[r²SCAN] tetragonal Hf2MnPd (space group P4/mmm): mean net atomic charge of Hf from Bader analysis = 1.32 e, mean net atomic charge of Mn from Bader analysis = -1.21 e, mean net atomic charge of Pd from Bader analysis = -1.44 e